Relaxed structures from a DFT study of WF6 adsorbed on GaAs(110), with one OH on each top Ga and one H on each top As

They can include metastable forms and reference structures, such as a clean host or a free molecule. Learned potentials proposed many of the starting structures, and made any amorphous part.

A slab (As30F6Ga30H24O12W), relaxed in r2SCAN+rVV10 with the first 42 atoms held:
103
Lattice="11.9803 0 0 0 11.2952 0 0 0 33" pbc="T T F"
H 0.693 4.458 5.005
H 4.683 4.457 5.003
H 8.671 4.458 5
H 0.688 10.106 5.002
H 4.677 10.106 5
H 8.676 10.107 5.001
O 3.862 4.509 5.504
O 7.853 4.507 5.505
O 11.853 4.505 5.507
O 3.858 10.156 5.505
O 7.857 10.155 5.505
O 11.848 10.156 5.504
H 2.028 2.266 5.864
H 6.022 2.264 5.863
H 10.014 2.266 5.864
H 2.027 7.912 5.863
H 6.022 7.912 5.863
H 10.016 7.911 5.863
Ga 0.007 5.607 6.942
Ga 4 5.609 6.94
Ga 7.993 5.608 6.941
Ga 0.006 11.257 6.94
Ga 3.999 11.257 6.94
Ga 7.994 11.256 6.94
As 2.003 1.36 7.065
As 5.997 1.359 7.064
As 9.991 1.36 7.066
As 2.004 7.007 7.065
As 5.997 7.007 7.065
As 9.991 7.006 7.065
Ga 1.995 2.848 9.015
Ga 5.989 2.847 9.014
Ga 9.982 2.848 9.015
As 0 4.254 8.992
As 3.993 4.253 8.988
As 7.986 4.253 8.988
Ga 1.995 8.495 9.015
Ga 5.989 8.495 9.014
Ga 9.983 8.493 9.014
As -0.001 9.901 8.988
As 3.993 9.901 8.988
As 7.987 9.9 8.988
As 2.004 1.409 10.999
As 5.985 1.413 10.982
As 9.982 1.396 10.983
Ga 0 5.646 10.998
Ga 3.976 5.667 10.982
Ga 8.002 5.672 10.976
As 1.986 7.079 11.002
As 5.99 7.065 10.995
As 9.995 7.082 10.997
Ga 0.01 11.29 11
Ga 3.993 11.28 11.011
Ga 7.98 11.294 10.99
Ga 5.985 2.934 12.886
Ga 2.002 2.813 12.998
Ga 9.959 2.812 12.962
As 11.965 4.197 12.969
As 3.964 4.274 12.976
As 8.008 4.276 12.963
Ga 1.97 8.469 13.019
Ga 6.011 8.456 13.004
Ga 10.003 8.527 12.974
As 0.017 9.928 13.03
As 4.001 9.855 13.026
As 7.983 9.904 13.003
As 6.005 1.502 14.821
As 9.999 1.359 14.944
As 1.955 6.918 14.923
As 6.013 6.948 14.944
As 9.999 7.028 14.89
Ga 4.083 0.003 14.99
Ga 7.951 0.054 14.979
As 2.031 1.347 14.984
Ga 11.933 5.539 14.995
Ga 8.04 5.586 15.04
Ga 3.994 5.571 15.055
Ga 0.012 11.24 15.126
H 5.995 2.377 16.044
H 9.964 2.292 16.12
H 1.841 7.773 16.146
H 6.059 7.848 16.146
H 10.063 7.91 16.108
H 2.103 2.289 16.155
F 2.656 9.92 16.314
O 3.929 4.326 16.37
O 8.115 4.449 16.444
O 11.671 4.401 16.39
O 7.45 10.276 16.402
O 11.639 10.166 16.526
O 4.866 10.339 16.488
H 5.878 10.332 16.609
H 8.995 4.456 16.839
H 0.442 9.881 17.012
H 0.315 4.522 17.112
H 4.275 4.642 17.211
H 8.014 10.279 17.181
F 3.898 7.933 17.511
W 3.683 9.722 18
F 3.307 0.239 18.157
F 1.906 9.172 18.345
F 5.461 9.548 18.584
F 3.568 9.716 19.852

A slab (As30F6Ga30H24O12W), relaxed in r2SCAN+rVV10 with the first 42 atoms held:
103
Lattice="11.9803 0 0 0 11.2952 0 0 0 33" pbc="T T F"
H 0.693 4.458 5.005
H 4.683 4.457 5.003
H 8.671 4.458 5
H 0.688 10.106 5.002
H 4.677 10.106 5
H 8.676 10.107 5.001
O 3.862 4.509 5.504
O 7.853 4.507 5.505
O 11.853 4.505 5.507
O 3.858 10.156 5.505
O 7.857 10.155 5.505
O 11.848 10.156 5.504
H 2.028 2.266 5.864
H 6.022 2.264 5.863
H 10.014 2.266 5.864
H 2.027 7.912 5.863
H 6.022 7.912 5.863
H 10.016 7.911 5.863
Ga 0.007 5.607 6.942
Ga 4 5.609 6.94
Ga 7.993 5.608 6.941
Ga 0.006 11.257 6.94
Ga 3.999 11.257 6.94
Ga 7.994 11.256 6.94
As 2.003 1.36 7.065
As 5.997 1.359 7.064
As 9.991 1.36 7.066
As 2.004 7.007 7.065
As 5.997 7.007 7.065
As 9.991 7.006 7.065
Ga 1.995 2.848 9.015
Ga 5.989 2.847 9.014
Ga 9.982 2.848 9.015
As 0 4.254 8.992
As 3.993 4.253 8.988
As 7.986 4.253 8.988
Ga 1.995 8.495 9.015
Ga 5.989 8.495 9.014
Ga 9.983 8.493 9.014
As -0.001 9.901 8.988
As 3.993 9.901 8.988
As 7.987 9.9 8.988
As 2.003 1.408 10.999
As 5.984 1.413 10.981
As 9.982 1.396 10.984
Ga 0 5.646 10.998
Ga 3.976 5.668 10.982
Ga 8.001 5.672 10.976
As 1.986 7.079 11.001
As 5.989 7.065 10.995
As 9.995 7.082 10.997
Ga 0.01 11.29 11
Ga 3.992 11.279 11.012
Ga 7.98 11.294 10.99
Ga 5.986 2.934 12.885
Ga 2.002 2.812 12.998
Ga 9.958 2.813 12.963
As 11.964 4.197 12.969
As 3.964 4.272 12.974
As 8.007 4.277 12.963
Ga 1.969 8.467 13.019
Ga 6.01 8.457 13.004
Ga 10.001 8.526 12.973
As 0.016 9.927 13.029
As 4 9.854 13.027
As 7.982 9.905 13.004
As 6.005 1.502 14.82
As 9.999 1.359 14.944
As 1.953 6.916 14.923
As 6.011 6.947 14.944
As 9.996 7.029 14.891
Ga 4.082 0.004 14.99
Ga 7.95 0.056 14.981
As 2.029 1.345 14.984
Ga 11.929 5.54 14.995
Ga 8.037 5.586 15.04
Ga 3.993 5.568 15.053
Ga 0.01 11.237 15.125
H 5.992 2.378 16.043
H 9.967 2.293 16.121
H 1.841 7.772 16.146
H 6.054 7.846 16.147
H 10.063 7.912 16.108
H 2.098 2.287 16.155
F 2.648 9.919 16.321
O 3.932 4.322 16.367
O 8.109 4.447 16.443
O 11.662 4.403 16.391
O 7.446 10.279 16.403
O 11.638 10.163 16.524
O 4.86 10.341 16.49
H 5.872 10.335 16.611
H 8.988 4.454 16.841
H 0.441 9.879 17.011
H 0.3 4.528 17.116
H 4.28 4.637 17.207
H 8.012 10.278 17.181
F 3.892 7.936 17.517
W 3.678 9.725 18.005
F 3.301 0.243 18.156
F 1.903 9.172 18.355
F 5.457 9.548 18.585
F 3.566 9.728 19.856

A slab (As30F6Ga30H24O12W), relaxed in r2SCAN+rVV10 with the first 42 atoms held:
103
Lattice="11.9803 0 0 0 11.2952 0 0 0 33" pbc="T T F"
H 0.693 4.458 5.005
H 4.683 4.457 5.003
H 8.671 4.458 5
H 0.688 10.106 5.002
H 4.677 10.106 5
H 8.676 10.107 5.001
O 3.862 4.509 5.504
O 7.853 4.507 5.505
O 11.853 4.505 5.507
O 3.858 10.156 5.505
O 7.857 10.155 5.505
O 11.848 10.156 5.504
H 2.028 2.266 5.864
H 6.022 2.264 5.863
H 10.014 2.266 5.864
H 2.027 7.912 5.863
H 6.022 7.912 5.863
H 10.016 7.911 5.863
Ga 0.007 5.607 6.942
Ga 4 5.609 6.94
Ga 7.993 5.608 6.941
Ga 0.006 11.257 6.94
Ga 3.999 11.257 6.94
Ga 7.994 11.256 6.94
As 2.003 1.36 7.065
As 5.997 1.359 7.064
As 9.991 1.36 7.066
As 2.004 7.007 7.065
As 5.997 7.007 7.065
As 9.991 7.006 7.065
Ga 1.995 2.848 9.015
Ga 5.989 2.847 9.014
Ga 9.982 2.848 9.015
As 0 4.254 8.992
As 3.993 4.253 8.988
As 7.986 4.253 8.988
Ga 1.995 8.495 9.015
Ga 5.989 8.495 9.014
Ga 9.983 8.493 9.014
As -0.001 9.901 8.988
As 3.993 9.901 8.988
As 7.987 9.9 8.988
Ga 8.002 0 10.988
As 1.99 1.399 11.001
As 5.989 1.397 10.97
As 9.997 1.399 10.98
Ga 0.014 5.649 10.998
Ga 3.958 5.669 10.985
Ga 7.998 5.693 10.956
As 1.984 7.101 11.035
As 5.978 7.071 10.984
As 10.001 7.081 10.999
Ga 0.006 11.261 11.022
Ga 3.981 11.288 10.997
Ga 5.985 2.949 12.839
Ga 9.955 2.858 12.926
As 7.997 4.29 12.922
Ga 1.987 2.786 13.012
As 0.001 4.209 12.97
As 3.952 4.252 12.967
Ga 6.021 8.512 12.955
Ga 9.996 8.455 13.028
As 3.989 9.87 13.01
As 8.015 9.909 13.003
Ga 1.983 8.442 13.117
As 0.002 9.888 13.065
As 6.005 1.539 14.79
As 5.999 6.993 14.842
Ga 4.094 0.084 14.908
As 9.948 1.449 14.914
As 9.999 6.912 14.938
Ga 7.942 0.084 14.962
As 1.974 1.291 15.024
Ga 0.056 5.514 15.028
Ga 3.995 5.58 15.024
Ga 7.961 5.569 15.009
As 2.005 6.964 15.078
Ga 11.867 11.251 15.117
H 5.941 2.394 16.022
H 9.918 2.377 16.096
H 9.996 7.837 16.125
H 6.082 7.855 16.07
H 2.05 2.254 16.178
O 0.034 4.225 16.304
O 4.312 4.421 16.392
O 7.798 4.429 16.405
O 7.369 10.374 16.411
F 2.116 9.505 16.509
O 11.258 10.255 16.494
O 4.787 10.415 16.486
H 5.806 10.367 16.55
H 6.891 4.447 16.737
H 4.417 9.538 16.707
H 8.031 10.12 17.06
H 0.254 4.578 17.172
H 3.808 4.677 17.173
F 3.855 8.027 17.212
H 11.854 10.142 17.242
F 0.217 7.436 17.405
W 1.978 7.984 17.638
F 2.177 6.1 17.784
F 1.047 9.321 18.585
F 2.746 7.818 19.318

A slab (As30F6Ga30H24O12W), relaxed in r2SCAN+rVV10 with the first 42 atoms held:
103
Lattice="11.9803 0 0 0 11.2952 0 0 0 33" pbc="T T F"
H 0.693 4.458 5.005
H 4.683 4.457 5.003
H 8.671 4.458 5
H 0.688 10.106 5.002
H 4.677 10.106 5
H 8.676 10.107 5.001
O 3.862 4.509 5.504
O 7.853 4.507 5.505
O 11.853 4.505 5.507
O 3.858 10.156 5.505
O 7.857 10.155 5.505
O 11.848 10.156 5.504
H 2.028 2.266 5.864
H 6.022 2.264 5.863
H 10.014 2.266 5.864
H 2.027 7.912 5.863
H 6.022 7.912 5.863
H 10.016 7.911 5.863
Ga 0.007 5.607 6.942
Ga 4 5.609 6.94
Ga 7.993 5.608 6.941
Ga 0.006 11.257 6.94
Ga 3.999 11.257 6.94
Ga 7.994 11.256 6.94
As 2.003 1.36 7.065
As 5.997 1.359 7.064
As 9.991 1.36 7.066
As 2.004 7.007 7.065
As 5.997 7.007 7.065
As 9.991 7.006 7.065
Ga 1.995 2.848 9.015
Ga 5.989 2.847 9.014
Ga 9.982 2.848 9.015
As 0 4.254 8.992
As 3.993 4.253 8.988
As 7.986 4.253 8.988
Ga 1.995 8.495 9.015
Ga 5.989 8.495 9.014
Ga 9.983 8.493 9.014
As -0.001 9.901 8.988
As 3.993 9.901 8.988
As 7.987 9.9 8.988
Ga 7.987 0.001 10.993
Ga 11.977 0 10.992
As 1.997 1.409 10.985
As 5.988 1.414 10.988
As 9.983 1.416 10.994
Ga 0.002 5.648 10.999
Ga 3.989 5.651 10.993
Ga 7.987 5.656 10.988
As 1.997 7.068 10.998
As 5.987 7.068 10.995
As 9.986 7.062 10.991
Ga 3.992 11.29 11.002
Ga 5.991 2.869 12.945
Ga 1.998 2.832 12.963
Ga 9.981 2.844 12.976
As 0.004 4.244 13.001
As 3.986 4.257 12.998
As 7.992 4.262 12.989
Ga 2.001 8.488 12.988
Ga 5.984 8.504 12.973
Ga 9.978 8.485 12.973
As 3.99 9.913 13.026
As 7.988 9.9 12.998
As 11.978 9.886 12.988
As 1.995 1.344 14.916
As 6.005 1.404 14.892
As 9.99 1.35 14.924
As 2 6.999 14.943
As 5.993 7.011 14.915
As 9.993 6.994 14.923
Ga 7.984 5.61 15.041
Ga 0.001 11.227 15.03
Ga 7.971 11.274 15.034
Ga 0.009 5.589 15.055
Ga 4.001 5.607 15.055
Ga 4.027 11.289 15.081
H 1.961 2.309 16.068
H 6.067 2.309 16.09
H 10.023 2.256 16.126
H 2.006 7.91 16.14
H 6.018 7.909 16.122
H 10.026 7.902 16.123
O 11.866 10.044 16.402
O 3.913 4.522 16.507
O 7.814 4.51 16.477
O 11.831 4.464 16.47
O 7.721 10.209 16.485
O 4.031 10.243 16.562
H 4.782 4.39 16.901
H 4.931 10.126 16.891
H 0.636 4.438 17.027
H 8.636 4.42 16.97
H 8.538 10.021 16.957
H 0.472 10.272 17.13
F 4.03 1.777 17.83
F 1.789 0.464 18.219
F 1.851 3.019 18.558
W 2.839 1.609 19.218
F 3.791 0.182 19.866
F 3.846 2.775 20.215
F 1.661 1.448 20.622

A slab (As30F6Ga30H24O12W), relaxed in r2SCAN+rVV10 with the first 42 atoms held:
103
Lattice="11.9803 0 0 0 11.2952 0 0 0 33" pbc="T T F"
H 0.693 4.458 5.005
H 4.683 4.457 5.003
H 8.671 4.458 5
H 0.688 10.106 5.002
H 4.677 10.106 5
H 8.676 10.107 5.001
O 3.862 4.509 5.504
O 7.853 4.507 5.505
O 11.853 4.505 5.507
O 3.858 10.156 5.505
O 7.857 10.155 5.505
O 11.848 10.156 5.504
H 2.028 2.266 5.864
H 6.022 2.264 5.863
H 10.014 2.266 5.864
H 2.027 7.912 5.863
H 6.022 7.912 5.863
H 10.016 7.911 5.863
Ga 0.007 5.607 6.942
Ga 4 5.609 6.94
Ga 7.993 5.608 6.941
Ga 0.006 11.257 6.94
Ga 3.999 11.257 6.94
Ga 7.994 11.256 6.94
As 2.003 1.36 7.065
As 5.997 1.359 7.064
As 9.991 1.36 7.066
As 2.004 7.007 7.065
As 5.997 7.007 7.065
As 9.991 7.006 7.065
Ga 1.995 2.848 9.015
Ga 5.989 2.847 9.014
Ga 9.982 2.848 9.015
As 0 4.254 8.992
As 3.993 4.253 8.988
As 7.986 4.253 8.988
Ga 1.995 8.495 9.015
Ga 5.989 8.495 9.014
Ga 9.983 8.493 9.014
As -0.001 9.901 8.988
As 3.993 9.901 8.988
As 7.987 9.9 8.988
Ga 7.984 0 10.992
As 1.999 1.413 10.995
As 5.986 1.414 10.99
As 9.986 1.406 10.983
Ga 3.984 5.641 11.008
Ga 0.011 5.656 10.989
Ga 7.978 5.666 10.978
As 2 7.078 11
As 5.979 7.07 11.001
As 9.986 7.064 10.995
Ga 0.003 11.293 10.998
Ga 3.993 11.293 10.987
Ga 9.99 2.871 12.927
Ga 1.991 2.819 12.994
Ga 5.976 2.857 12.957
As 7.983 4.24 12.95
As 0.012 4.251 12.981
As 3.976 4.254 13.031
Ga 2.012 8.526 12.974
Ga 5.951 8.483 13.002
Ga 10.011 8.466 12.997
As 3.998 9.947 13.007
As 7.989 9.858 12.989
As 11.977 9.91 13.016
Ga 8.015 0.089 14.87
As 5.988 1.39 14.932
As 10.014 1.427 14.901
As 2.002 7.048 14.911
As 6.024 6.963 14.93
As 10.009 6.953 14.929
As 1.964 1.334 14.97
Ga 8.009 5.541 15.002
Ga 0.06 5.589 15.036
Ga 3.98 5.631 15.084
Ga 11.943 11.236 15.091
Ga 3.991 11.294 15.133
F 4.122 9.54 15.916
H 6.084 2.292 16.13
H 9.913 2.331 16.098
H 6.094 7.847 16.14
H 1.958 7.928 16.127
H 10.023 7.859 16.131
H 1.998 2.24 16.168
O 7.999 4.269 16.295
O 0.049 4.439 16.431
O 3.79 4.425 16.422
O 8.082 10.246 16.477
O 11.565 10.197 16.524
H 0.893 4.443 16.897
H 8.892 10.258 17.005
F 4.04 0.215 17.11
H 0.361 10.01 17.07
H 7.236 10.099 17.055
H 8.283 4.583 17.159
H 4.049 4.779 17.279
F 4.083 7.837 17.546
F 2.344 9.71 17.737
O 5.945 9.838 17.744
W 4.247 9.66 18.08
F 3.99 10.962 19.384
F 4.395 8.706 19.668

A slab (As30F6Ga30H24O12W), relaxed in r2SCAN+rVV10 with the first 42 atoms held:
103
Lattice="11.9803 0 0 0 11.2952 0 0 0 33" pbc="T T F"
H 0.693 4.458 5.005
H 4.683 4.457 5.003
H 8.671 4.458 5
H 0.688 10.106 5.002
H 4.677 10.106 5
H 8.676 10.107 5.001
O 3.862 4.509 5.504
O 7.853 4.507 5.505
O 11.853 4.505 5.507
O 3.858 10.156 5.505
O 7.857 10.155 5.505
O 11.848 10.156 5.504
H 2.028 2.266 5.864
H 6.022 2.264 5.863
H 10.014 2.266 5.864
H 2.027 7.912 5.863
H 6.022 7.912 5.863
H 10.016 7.911 5.863
Ga 0.007 5.607 6.942
Ga 4 5.609 6.94
Ga 7.993 5.608 6.941
Ga 0.006 11.257 6.94
Ga 3.999 11.257 6.94
Ga 7.994 11.256 6.94
As 2.003 1.36 7.065
As 5.997 1.359 7.064
As 9.991 1.36 7.066
As 2.004 7.007 7.065
As 5.997 7.007 7.065
As 9.991 7.006 7.065
Ga 1.995 2.848 9.015
Ga 5.989 2.847 9.014
Ga 9.982 2.848 9.015
As 0 4.254 8.992
As 3.993 4.253 8.988
As 7.986 4.253 8.988
Ga 1.995 8.495 9.015
Ga 5.989 8.495 9.014
Ga 9.983 8.493 9.014
As -0.001 9.901 8.988
As 3.993 9.901 8.988
As 7.987 9.9 8.988
Ga 7.985 -0.001 10.993
As 2 1.413 10.995
As 5.987 1.414 10.99
As 9.986 1.405 10.983
Ga 3.985 5.641 11.008
Ga 0.011 5.656 10.989
Ga 7.979 5.665 10.978
As 2.001 7.078 10.999
As 5.979 7.07 11.001
As 9.987 7.064 10.996
Ga 0.004 11.293 10.998
Ga 3.994 11.294 10.987
Ga 9.992 2.87 12.926
Ga 1.992 2.818 12.994
Ga 5.976 2.856 12.958
As 7.984 4.239 12.95
As 0.013 4.25 12.98
As 3.977 4.254 13.032
Ga 2.012 8.527 12.973
Ga 5.952 8.482 13.002
Ga 10.012 8.465 12.999
As 3.999 9.947 13.006
As 7.99 9.858 12.99
As 11.977 9.91 13.015
Ga 8.015 0.089 14.871
As 5.988 1.388 14.933
As 10.014 1.428 14.901
As 10.01 6.95 14.931
As 6.026 6.963 14.929
As 2.002 7.05 14.909
As 1.964 1.333 14.97
Ga 8.009 5.54 15.002
Ga 0.063 5.588 15.036
Ga 3.979 5.632 15.084
Ga 11.943 11.236 15.09
Ga 3.991 11.292 15.133
F 4.12 9.536 15.914
H 6.085 2.291 16.13
H 9.914 2.332 16.097
H 6.097 7.847 16.14
H 1.958 7.93 16.125
H 10.026 7.857 16.133
H 1.999 2.239 16.168
O 7.996 4.267 16.295
O 0.067 4.436 16.43
O 3.785 4.429 16.424
O 8.081 10.247 16.478
O 11.563 10.197 16.523
H 0.917 4.441 16.886
H 8.891 10.256 17.006
F 4.04 0.209 17.11
H 0.359 10.007 17.068
H 7.235 10.096 17.053
H 8.254 4.587 17.165
H 4.036 4.787 17.282
F 4.081 7.829 17.541
F 2.343 9.703 17.734
O 5.944 9.83 17.741
W 4.245 9.652 18.077
F 3.988 10.951 19.383
F 4.395 8.695 19.664
